Simulation summary

Co (Fm$\bar{3}$m, No. 225), under (111)[$\bar{1}$$\bar{1}$2] shear, all other stress components relaxed by DFT-r2SCAN (remark: not checked against measurements; the functionals may not fail in the same way; in PBEsol an instability sets in before the peak) -> engineering shear strain γ at the ideal shear strength 18.6 %